With scattering in proportion to the density of states in r²SCAN with spin-orbit coupling, we obtain for orthorhombic CdUO₄ (cadmium uranate) [Cmmm] (temperature: 600, doping: 20) an n-type Seebeck coefficient S (n = 10²⁰ cm⁻³, T = 600 K, scattering rate ∝ DOS) of -411 uV/K and a thermopower at p = 10²⁰ cm⁻³ and T = 600 K with a scattering rate proportional to the density of states of 414 uV/K.